LiCd2P2 in I4/mmm, on the lattice of LiCu2P2; PBEsol; out-of-plane (c-axis) ρλ product: 7.486 10⁻¹⁶ Ω m²
HfZrSiN3 in I4mm; r²SCAN; out-of-plane (c-axis) ρλ product: 102.4 10⁻¹⁶ Ω m²
cubic ReO3 in Pm-3m, -1.2% biaxial strain in the (001) plane; PBEsol; out-of-plane (c-axis) ρλ product: 12.98 10⁻¹⁶ Ω m²; E(ε) − E(0): 8.721 meV/atom; mean biaxial stress (tension positive): -9.201 GPa
dizirconium silicide in I4/mcm; r²SCAN; out-of-plane (c-axis) ρλ product: 12.02 10⁻¹⁶ Ω m²
Sc2PC2 in I4/mmm; r²SCAN; out-of-plane (c-axis) ρλ product: 12.66 10⁻¹⁶ Ω m²
YAl2Si2 in P-3m1; r²SCAN; out-of-plane (c-axis) ρλ product: 104.4 10⁻¹⁶ Ω m²
WSi2C3 in P3m1; r²SCAN; out-of-plane (c-axis) ρλ product: 53.22 10⁻¹⁶ Ω m²
CaPd2P2 in I4/mmm; PBEsol; out-of-plane (c-axis) ρλ product: 9.466 10⁻¹⁶ Ω m²
ZrNbC2 in P4/mmm, 1 + 1 superlattice; PBEsol; out-of-plane (c-axis) ρλ product: 9.365 10⁻¹⁶ Ω m²
hexagonal rhenium diboride, at 16 GPa; PBEsol; out-of-plane (c-axis) ρλ product: 5.908 10⁻¹⁶ Ω m²
NbWCN in P3m1; PBEsol; out-of-plane (c-axis) ρλ product: 55.10 10⁻¹⁶ Ω m²
Ti2Cd in I4/mmm, +1.6% biaxial strain in the (001) plane, other dimensions held; PBEsol; out-of-plane (c-axis) ρλ product: 24.52 10⁻¹⁶ Ω m²; E(ε) − E(0): 6.443 meV/atom; mean biaxial stress (tension positive): 3.524 GPa